First-principles data

CsScSnCl$_{6}$ [P312, No. 149] by r2SCAN+rVV10 (remark: elastically unstable) => second-order elastic constant C$_{11}$ 25.4 GPa, second-order elastic constant C$_{12}$ 24.7 GPa, second-order elastic constant C$_{13}$ 12.5 GPa, second-order elastic constant C$_{33}$ 12.8 GPa, second-order elastic constant C$_{44}$ 7.5 GPa, second-order elastic constant C$_{15}$ 3.4 GPa
MgCu$_{4}$Bi [F-43m, No. 216] by r²SCAN => V/N 15.3 Å³ per atom